First-principles data

[r²SCAN] PtTi4 in R-3m, No. 166: lowest optical phonon frequency at Γ (imaginary shown as negative) = 143.6 cm⁻¹
[r²SCAN] ordered InP0.75Sb0.25 in Pmm2, No. 25: lowest optical phonon frequency at Γ (imaginary shown as negative) = 45.14 cm⁻¹
[SevenNet-0 (machine-learned potential)] CdCa2AsSb in Cmc2_1, No. 36: lowest optical phonon frequency at Γ (imaginary shown as negative) = 37.81 cm⁻¹
[r2SCAN+D3(BJ)] YHBrI in P6_3mc, No. 186, -2% uniaxial deformation along [0001]: lowest optical phonon frequency at Γ (imaginary shown as negative) = 20.12 cm⁻¹
[HSE] TiTaMnNi in F-43m (remark: doubtful: a missing or small moment may come from starting with too little spin, or none): lowest optical phonon frequency at Γ (imaginary shown as negative) = 167.2 cm⁻¹
[PET-OMAD-S (machine-learned potential)] NaScTe2 in P-42_1m, No. 113, constrained to the ScAgTe2 lattice: lowest optical phonon frequency at Γ (imaginary shown as negative) = -69.48 cm⁻¹
[r²SCAN] SrAg4Sb2 in R-3m, No. 166: lowest optical phonon frequency at Γ (imaginary shown as negative) = 41.60 cm⁻¹
[DFT-LDA] AlMn in Pm-3m, No. 221, biaxially strained by +1.6% in the (110) plane: lowest optical phonon frequency at Γ (imaginary shown as negative) = 321.6 cm⁻¹
[MACE-MPA-0 (machine-learned potential)] CsCa2TaO5 in Immm: lowest optical phonon frequency at Γ (imaginary shown as negative) = 86.17 cm⁻¹
[r²SCAN] ZrLiNaSe3 in C2/m, No. 12, biaxially strained by +1.6% in the (001) plane: lowest optical phonon frequency at Γ (imaginary shown as negative) = 65.03 cm⁻¹
[HSE] LaPdCuZn in R3m, -3.6% biaxial strain in the (11-20) plane: lowest optical phonon frequency at Γ (imaginary shown as negative) = 80.04 cm⁻¹
[r²SCAN] Ag2ZnGeS2Te2 in Fmm2: lowest optical phonon frequency at Γ (imaginary shown as negative) = 24.33 cm⁻¹
[GGA-PBEsol] Sn3HgTe3Se in Amm2, No. 38, constrained to the PbSn3Te3Se lattice: lowest optical phonon frequency at Γ (imaginary shown as negative) = -50.36 cm⁻¹
[HSE] Ru4Mo3Ti in P-6m2, No. 187: lowest optical phonon frequency at Γ (imaginary shown as negative) = -76.76 cm⁻¹
[r2SCAN+D3(BJ)] F in R-3m, No. 166, at 4 GPa: lowest optical phonon frequency at Γ (imaginary shown as negative) = -34.71 cm⁻¹
[PET-OMAD-S+D3(BJ) (machine-learned potential)] H3BOF4 in P-1, No. 2, at 1.5 GPa: lowest optical phonon frequency at Γ (imaginary shown as negative) = 76.37 cm⁻¹